Crystal	System	Theory	Remark	Result
Al-for-W substitution at the (211) twin boundary in C11b WSi2	one solute atom per 0.85 nm²	DFT (r2SCAN)	not checked against measurements	energy of the solute at its most stable segregation site minus that on a substitutional site in bulk WSi2 -1.30 eV
Ti substituting for W at the coincidence interface of tetragonal WSi2(110) with Ta-terminated WC-type TaN(0001)	substituting on the most compressed W site, one solute atom per 0.71 nm², matched at 4:9 surface cells, rotated by 0.2°, TaN strained by 3.1% and 2.3%	DFT (r2SCAN)	not checked against measurements; an idealized interface, with no sites tried inside the TaN	ΔE_seg from a substitutional site in bulk WSi2 (negative = attractive) -0.13 eV
tetragonal WSi2(110) ∥ 3C-SiC(111) (Si-terminated) coincidence interface with P on an Si site	one solute atom per 0.71 nm², matched at 4:9 surface cells, rotated by 0.2°, SiC strained by -1.7% and -2.5%	DFT (r2SCAN)	not checked against measurements; an idealized interface, with no sites tried inside the SiC	energy of the solute at its most stable segregation site minus that on a substitutional site in bulk WSi2 -1.16 eV